Within RPBE on r2SCAN geometries, Co at an interstitial site in titanium silicide (Ti$_{5}$Si$_{3}$) (P6$_{3}$/mcm) (remark: not checked against measurements) is found to have a solution energy (against bulk Co) of 0.53 eV.
N at an interstitial site in V (Im$\bar{3}$m) (ground-state site, N–V coordination number 6, nitrogen uptake from NH$_{3}$ with H$_{2}$ evolution) was studied in r2SCAN (remark: this method missed its lab check on heats of solution; run without spin, though r2SCAN would give the crystal moments), where its solution energy (without zero-point energy) equals -2.28 eV and its solution energy (with zero-point energy) equals -2.69 eV.
Within r2SCAN, a Co-on-Cu substitution in CuAl$_{2}$ intermetallic (I4/mcm) (chemical-potential range limited by precipitation of the pure elements or by vacancies forming spontaneously, without other compounds as competing phases) (remark: not checked against measurements) is found to have a solution energy (Cu-rich, Co from bulk Co) of -0.53 eV and a solution energy (Al-rich, Co from bulk Co) of -1.01 eV.
an extra Cu atom in amorphous HfO2 (charge +2, Fermi level at mid-gap, mean over cells' lowest sites) was studied in PBEsol on r2SCAN geometries (remark: not checked against measurements; a learned potential made the glass; the glass settled further in some cells), where its solution energy (against bulk Cu) equals 1.77 eV and its solution energy (against a free Cu atom) equals -2.30 eV.
Ti at an interstitial site in molybdenum nitride (Mo$_{2}$N) (I4$_{1}$/amd) was studied in r2SCAN (remark: not checked against measurements; the host's order may not be its lowest; the perfect host can distort, which makes this less sure; a lower, rearranged form of the interstitial may be missing), where its solution energy (against bulk Ti) equals 4.52 eV.
Within PBEsol on r2SCAN geometries, an extra Ru atom in amorphous MgSiO3 (charge +2, Fermi level at mid-gap, mean over cells' lowest sites) (remark: not checked against measurements; a learned potential made the glass; the glass settled further in some cells) is found to have a solution energy (against bulk Ru) of 4.49 eV and a solution energy (against a free Ru atom) of -3.28 eV.
Within r2SCAN on r2SCAN+rVV10 geometries, one H2 molecule in Si$_{27}$C$_{18}$O$_{45}$H$_{54}$ model of organosilicate glass (SiCOH) with a methyl-to-silicon ratio of 2:3 (lowest-energy site in one cell, centered 2.69 Å from the nearest atom of the pristine glass, shortest H–H contact 2.53 Å) (remark: not checked against measurements; the glass is a bond-switching model) is found to have a solution energy (from the free gas, negative if bound) of -0.03 eV.
One H2O molecule in amorphous SiCN:H with a hydrogen content of 21 at.% (simulation cell Si$_{46}$N$_{32}$C$_{26}$H$_{28}$) (lowest-energy interstitial site of one cell, centre 2.06 Å from the nearest pristine host atom, shortest contact with the host H···N 1.80 Å) was studied in r2SCAN+rVV10 (remark: not checked against measurements; the glass is a bond-switching model; for the intact gas, which may also react with the glass), where its solution energy (from the free gas, negative if bound) equals -0.86 eV and its zero-point correction to the solution energy equals 0.09 eV.